With r²SCAN, we obtain for a Zn atom (bonded to 4 O; 3.36 Å from the defect) at an O vacancy holding two H (charge 0; as two H on metals; the missing O was bonded to 1 Ga and 3 Zn; nearest metals Ga at 1.7 Å, Zn at 2.2 Å, Zn at 2.4 Å, Zn at 2.5 Å and Zn at 3.3 Å) in a-Ga-Zn-O (cation ratio Ga:Zn = 1:2) (remark: such values missed their lab check; a learned potential made the glass; includes a lasting rearrangement of the glass) a QCC C_Q for Zn-67 of 25.2 MHz and an asymmetry parameter of the nuclear quadrupole interaction of 0.20.

With r²SCAN, we obtain for Mg migration by the vacancy mechanism in cubic Sc2O3 (Ia-3) (path: the lowest for long-range travel, on Sc's site, paired with a vacancy of Sc, charge -4) (remark: the pair may not be bound; a rival form or path lies close; not checked against measurements) a migration volume ΔVm = ∂Em/∂P of 3.2 Å^3, a lowest slope of migration energy vs. tensile biaxial strain in the (001) plane among hop orientations of -180 meV/%, a rate of change of the diffusion barrier with equibiaxial tensile strain in the (001) plane, highest value over orientations of 93 meV/%, a min. dE_m/dε over orientations (uniaxial stress ∥ [110], tensile ε > 0) of -98 meV/% and a highest change in migration barrier per unit tensile strain over all orientations, uniaxial stress along [110] of 58 meV/%.

With RPBE//rev-vdW-DF2, we obtain for TiF2 adsorbed on Al-terminated Al3Ti(110) precovered with 10.7 C per nm² (1.4 nm² cell) (remark: the same calculation in rev-vdW-DF2 missed its lab check on clean surfaces; the surface itself rearranges; the layer rearranges into a lower form than its reference; an adsorbed state may be short-lived; the layer has a lower arrangement that the search missed; may include a further rebuilding of the surface) an E_f [reference phases: Ti(s), HF(g), H2(g)] of -5.56 eV and a coverage-induced change in adsorption energy from the clean surface (positive if weaker) of -2.27 eV.

Calculations on the ligand transfer F* + SiHCl(CH3)2 → Cl* + SiHF(CH3)2, which hands Cl to a top Al atom (originally bonded to 5 F) on (01-12) surface of α-AlF3 at its pentacoordinate site (cell area 1.92 nm²) with RPBE//r²SCAN+rVV10 (remark: not checked against measurements) yield an energy of the most stable bound configuration located relative to reactants at infinite separation of -0.56 eV.